## Al substituting for Si at the (114)[1-10] symmetric tilt grain boundary in C11b MoSi2, most stable site, one solute atom per 0.81 nm²
DFT-r2SCAN results
closest Al-Si separation at the solute atom: 2.35 Å
closest Al-Mo separation at the solute atom: 2.58 Å
Bader charge on the Al solute atom: 1.61 e
Voronoi cell volume of the Al solute: 15.6 Å^3